DFT results

- ZrTa2N4 [Cmcm]: vdW-DF3-opt2 energy of formation -1.5 eV per atom
- Fe₄Si₃Ge [Im-3m]: LDA (remark: doubtful: it includes the strain energy of another functional's geometry) energy of formation -0.5 eV per atom